At the HSE06 level, the point defect Cd_Cu in Ti2CoCu [Fm-3m, cubic] (1 out of 8) shows a mean density of states in a window of roughly ±0.4 eV centred on E_F of 0.643 states/eV per atom.

According to r²SCAN+SOC, the point defect W_Sn in IrSn2 [Fm-3m, cubic] (1 out of 16) has a mean density of states in a window of roughly ±0.4 eV centred on E_F of 0.350 states/eV per atom.

According to PBEsol, DyCuSb2 [P4/nmm, tetragonal] has a mean density of states in a window of roughly ±0.4 eV centred on E_F of 1.360 states/eV per atom, a spin polarization around the Fermi energy of -76.20 % and a largest single-site spin moment (m_max) of 4.667 Bohr magnetons.

According to PBEsol, the point defect Ti_Hf (next to 4 C and 1 N) in Hf8C4N3 [C2/m, monoclinic] (1 out of 16) has a mean density of states in a window of roughly ±0.4 eV centred on E_F of 0.252 states/eV per atom.

At the r²SCAN+SOC level, Hf3GeCN [P-3m1] shows a mean density of states in a window of roughly ±0.4 eV centred on E_F of 0.297 states/eV per atom.

At the PBEsol level, the point defect Sn_Al (next to 3 Ag and 9 Al) in AgAl [R-3m, rhombohedral] (1 out of 16) (remark: doubtful) shows a mean density of states in a window of roughly ±0.4 eV centred on E_F of 0.286 states/eV per atom.

According to vdW-DF-C09, La2FeGaC [P4/mmm, tetragonal] has a mean density of states in a window of roughly ±0.4 eV centred on E_F of 0.819 states/eV per atom, a spin polarization around the Fermi energy of -11.98 % and a largest single-site spin moment (m_max) of 1.056 Bohr magnetons.

At the r²SCAN level, the point defect Te_Se (next to 1 Nb and 2 Se) in a sheet of NbSe5 (1 out of 30) shows a mean density of states in a window of roughly ±0.4 eV centred on E_F of 0.256 states/eV per atom.

At the LDA level, V substituting for W (next to 4 Ag, 4 Al and 4 Cu) in W2Ag2CuAl3 [P4mm] (1 in 8) shows a mean density of states in a window of roughly ±0.4 eV centred on E_F of 0.623 states/eV per atom, a spin polarization around the Fermi energy of 0.73 %, a total magnetic moment per cell of 2.085 Bohr magnetons and a largest single-site spin moment (m_max) of 2.023 Bohr magnetons.

According to BLYP, the point defect Sr_Nb in A15 triniobium tin (1 out of 24) has a mean density of states in a window of roughly ±0.4 eV centred on E_F of 1.090 states/eV per atom.

At the LDA level, the point defect Pd_Au (site 2 of 2) in gold [C2/m, monoclinic] (1 out of 27) (remark: doubtful) shows a mean density of states in a window of roughly ±0.4 eV centred on E_F of 0.252 states/eV per atom.

According to r²SCAN, the point defect Ni_Ir in TiIrCoAl [P4mm, tetragonal] (1 out of 8) has a mean density of states in a window of roughly ±0.4 eV centred on E_F of 0.660 states/eV per atom.

According to r²SCAN+D4, Ba3Li2ZnCd3Ga6 [C2] has a mean density of states in a window of roughly ±0.4 eV centred on E_F of 0.504 states/eV per atom.

According to HSE06, the point defect Au_Al (q = 0) (5-fold site) in La2Pd4AuAl3 [P-4m2, tetragonal] (40 atoms/cell) has a mean density of states in a window of roughly ±0.4 eV centred on E_F of 0.483 states/eV per atom.

At the HSE06 level, Ti8C3N2 [C2/m] shows a mean density of states in a window of roughly ±0.4 eV centred on E_F of 0.348 states/eV per atom.

At the PBEsol level, the point defect Si_i (q = 0) in Ge2Si5C5 [P3m1, trigonal] (48 atoms/cell) shows a mean density of states in a window of roughly ±0.4 eV centred on E_F of 0.110 states/eV per atom.